{"formula": "Cs2LiNbO4", "sg": "Cmc2_1, #36", "case": "(0 1 0) facet", "xc": "r²SCAN", "surface energy per unit area [J/m2]": 0.16}
{"formula": "HfNa2O6Te", "sg": "R-3, #148", "xc": "HSE", "mean atomic volume [Å³/atom]": 11.9}
{"formula": "TiCu3Al2", "sg": "P-3m1", "xc": "r²SCAN", "shear modulus [GPa]": 62, "Young modulus [GPa]": 161}
{"formula": "LaCu", "sg": "Pnma", "case": "(101) surface", "xc": "r²SCAN+rVV10", "E_vac − E_F [eV]": 2.48}
{"formula": "Ag13In2", "sg": "P-1, #2", "xc": "r²SCAN", "magnetic moment per atom [μ_B/atom]": 0.00}
{"formula": "Co5Fe2Ni5", "sg": "P4/mmm, #123", "xc": "r²SCAN", "mean atomic volume [Å³/atom]": 10.8}
{"formula": "Ag13Zn2", "sg": "P-1, #2", "xc": "r²SCAN", "DFT-r2SCAN H2O adsorption energy [eV]": -0.47, "DFT-r2SCAN NH3 adsorption energy [eV]": -0.68, "adsorption energy of H2O relative to that of NH3 at the r²SCAN level [eV]": 0.204}
{"formula": "O4SiTi", "sg": "F-43m, #216", "case": "neutral vacancy on the O sublattice, O-rich limit", "xc": "HSE", "energy of formation [eV]": 5.73}
{"formula": "Ba8Zn7Rh(CO3)8F16", "sg": "Pm", "xc": "r²SCAN", "shear modulus [GPa]": 34, "Young modulus [GPa]": 87}
{"formula": "CuMg2Zr", "sg": "I4/mmm, #139", "xc": "r²SCAN", "shear modulus [GPa]": 40, "Young modulus [GPa]": 101}
{"formula": "thenardite-type Cd2O4Si", "case": "(1 1 1) facet", "xc": "band alignment (HSE06, as a correction to r²SCAN)", "HSE06 conduction band offset relative to InP [eV]": 1.16, "valence-band discontinuity ΔE_v seen by holes from InP (HSE06 hybrid functional) [eV]": 0.70, "HSE06 limiting barrier height from InP at the most stable surface [eV]": 0.70}
{"formula": "CFe10Ga3La", "sg": "Fmm2, #42", "xc": "r²SCAN", "calculated E_gap [eV]": 0.00}
{"formula": "Ho3N4Zr", "sg": "Cmmm, #65", "xc": "r²SCAN", "density [g/cm3]": 9.82, "signed distance to the hull of all other phases (positive above) [meV/atom]": 4, "electronic DOS g(E_F) [per eV per atom]": 0.14}
{"formula": "Al3Au8La3", "sg": "C2/m, #12", "xc": "r²SCAN", "magnetic moment per atom [μ_B/atom]": 0.00}
{"formula": "TiNbN2", "sg": "P4/mmm", "case": "(100) surface", "xc": "r²SCAN+rVV10", "E_vac − E_F [eV]": 2.95}
{"formula": "Cu3Ga", "sg": "P6_3/mmc, #194", "xc": "r²SCAN+rVV10", "compression modulus [GPa]": 156}
{"formula": "Cu16Hg7OsS8Si8Te24", "sg": "Cm, #8", "xc": "r²SCAN+rVV10", "density [g/cm3]": 6.40, "signed distance to the hull of all other phases (positive above) [meV/atom]": 96, "E_coh [eV/atom]": 3.33}
{"formula": "C2HfNb", "sg": "R-3m, #166", "xc": "GGA-PBEsol", "compression modulus [GPa]": 286}
{"formula": "CuPt5", "sg": "C2/m, #12", "xc": "r²SCAN", "magnetic moment per atom [μ_B/atom]": 0.00}
{"formula": "Mg3MoO6", "sg": "R3, #146", "xc": "r²SCAN, Reuss's bound at 300 K", "r2SCAN-calculated K_Reuss at 300 K [GPa]": 140.2}
{"formula": "MgTeO4", "sg": "P2/c", "case": "(010) surface", "xc": "HSE06, as a correction to r²SCAN+rVV10", "remark": "about 0.4 eV more on a face of like energy", "ionisation potential at the HSE06 level [eV]": 8.47, "HSE06 electron affinity of the most stable surface [eV]": 4.54}
{"formula": "orthorhombic perovskite InLaO3", "xc": "HSE", "formation energy [eV/atom]": -2.60}
{"formula": "Ca4Sb2Te", "sg": "I-42d, #122", "case": "(2 1 1) facet", "xc": "r²SCAN", "remark": "perhaps lowered by a distortion", "surface energy per unit area [J/m2]": 0.67}
{"formula": "F7SmZr", "sg": "P2_1, #4", "xc": "r²SCAN", "shear modulus [GPa]": 30, "Young modulus [GPa]": 74}